Computed values

optB88-vdW predicts that Al2Cu3Ti [P63/mmc, #194] (remark: doubtful: it includes the strain energy of another functional's geometry) has an E_f of -0.26 eV atom⁻¹.